Task: estimate the r²SCAN result for LiBH4 (space group P6_3mc, hexagonal).
Answer: magnetic moment 0.00 μB/atom

Q: What does PBE give for Li6B7C5 (space group P-62m, hexagonal)?
A: The magnetic moment is 0.00 μB/atom.

Task: estimate the HSE06 result for 2H-GaP.
Answer: magnetic moment 0.00 μB/atom

Q: What does r²SCAN+U give for RbCoO2 (space group C222)?
A: The magnetic moment is 0.20 μB/atom.

Task: estimate the r²SCAN result for NpCa3N4 (space group I4/mmm, tetragonal).
Answer: magnetic moment 0.00 μB/atom

Q: What does r²SCAN give for YNaO2 (space group I4_1/amd, tetragonal)?
A: The magnetic moment is 0.00 μB/atom.

Q: What does r²SCAN+rVV10 give for Mg(PO2F2)2·2H2O (space group P-1, triclinic)?
A: The magnetic moment is 0.00 μB/atom.

Task: estimate the PBE result for SnPuAc (space group I4/mmm, tetragonal).
Answer: magnetic moment 2.10 μB/atom